Simulation summary

At the r2SCAN on HSE06 geometries level, Y on La's site next to a vacancy of O in hexagonal La2O3 (P-3m1) (charge -1, spin 1/2, on the O site with 6 La at a mean 2.73 Å, about C1 symmetry, nucleus: Y with 6 O at 2.22 to 3.05 Å, part of the defect, 5.19 Å from the atom with the most spin) (remark: this charge is never the stable one; the defect's images may have set the spin's place) shows a N↑ − N↓ in the atom's Voronoi cell of 0.075 electrons.
At the PBEsol ΔSCF on r2SCAN+rVV10 geometries level, a Si atom (bonded to H and 3 C) of intact adsorbed SiHMe3 on Al$_{2}$O$_{3}$ (amorphous, 7.2 surface F per nm²) (coverage 0.90 per nm²) (remark: its lab check passed, but had no case like this; one small patch, and a learned potential made the glass; the surface is metastable, as it has a lower form) shows a BE(Si 2p3/2) relative to E$_{vac}$ of the surface prior to adsorption (single-line experimental calibration) of 106.93 eV.
At the LAK on r2SCAN geometries level, an O atom (bonded to 1 In, 1 Ga and 2 Zn; 3.52 Å from the defect) at an O vacancy with one H 2.3 Å away (charge +1; as H on metal; the missing O was bonded to 1 In, 1 Ga and 1 Zn; the metals nearest to the vacant site are In at 2.1 Å, Zn at 2.4 Å, Ga at 3.3 Å, In at 3.5 Å and Zn at 3.7 Å) in amorphous InGaZnO4 of low density (5.24 g/cm³) (remark: such values missed their lab check; a learned potential made the glass; includes a lasting rearrangement of the glass) shows a ¹⁷O quadrupolar coupling constant C_Q of 2.60 MHz.
At the one-shot HSE06 on r2SCAN+rVV10 orbitals and geometries level, an isolated slab with 3 metal-atom layers built from bulk ferroelectric Pca21 Hf$_{0.5}$Zr$_{0.5}$O$_{2}$ in the (001) orientation (polar axis c, Hf and Zr in alternate planes, 1×2 cell, with 1 × (O²⁻ added on the positive face and O²⁻ taken off on the negative face) per 53 Å² cell) (remark: not checked against measurements; it may have no barrier to the lower form; only metastable; the k-mesh can miss a band edge) shows an ionization potential of the positively poled surface of 8.65 eV, an ionisation potential at the negatively polarised face of 7.89 eV, an electron affinity of the positive polar surface of 4.10 eV, an E$_{vac}$ − E$_{CBM}$ at the negative polar face of 3.34 eV and a computed energy gap (counting any surface states) of 4.55 eV.
According to LDA on r2SCAN+rVV10 geometries, a free-standing (001) film of 6 cation layers cut from polar orthorhombic (Pca21) Hf0.5Zr0.5O2 (polar axis c, Hf and Zr in alternate planes, 1×2 cell, with 2 × (OH⁻ added on the positive face and H⁺ added on the negative face), doped with 2 Sc for Hf and 1 O vacancy per 53 Å² cell, dopants in the outermost cation layer at the polarization's positive face) (remark: not checked against measurements; includes a lasting rearrangement of the host; sensitive to the arrangement of H) has a change in vacuum-level offset upon doping (positive-polarization face minus negative-polarization face) of 0.28 eV.
At the LAK on r2SCAN geometries level, a Zn atom (bonded to 4 O at 1.91 to 2.08 Å) in Ga-Zn-O in the amorphous phase (Ga:Zn at. ratio 1:2) (defect-free, quenched sample 5) (remark: such values missed their lab check; a learned potential made the glass) shows a ⁶⁷Zn quadrupole coupling constant (C_Q) of 21.8 MHz.
According to r2SCAN+rVV10, antipolar Pbca-HfO$_{2}$ with 12.5% of the host cations replaced by cerium (clamped to the polar phase's (001) plane at +2% biaxial strain, in its own lowest orientation, one quasi-random Hf28Ce4O64 cell) (remark: not checked against measurements) has a relative energy with respect to the ferroelectric Pca2_1 film of -15.2 meV per formula unit.
According to ωB97M-V/SMD//B3LYP-D4, F⁻ attack on the Si-N bond of Si(NH$_{2}$)$_{2}$-NH in the Si(NH$_{2}$)$_{2}$NH(SiH$_{2}$NH)$_{3}$ ring, a silicon nitride cluster model, in water (3 further explicit waters, etchant at 1 mol/L, an alternative to the lowest path found, associative path) (remark: this method missed its lab check; ωB97M-V's Si-N barriers are far below those from measured etch rates) has a Gibbs free energy barrier at 25 °C (largest rise from the reactants or any preceding minimum) of 91.8 kJ mol⁻¹.